Calculated properties

compound; symmetry; functional; result; measured
TlAgTe2; I-4m2; HSEsol; calculated band gap Eg 0.00 eV; TlAgTe2 (phase not stated): band gap 0.6 eV
hexagonal La2O3; P-3m1; rVV10; enthalpy of formation -3.63 eV atom⁻¹; formation enthalpy -1794.1 kJ/mol (298 K)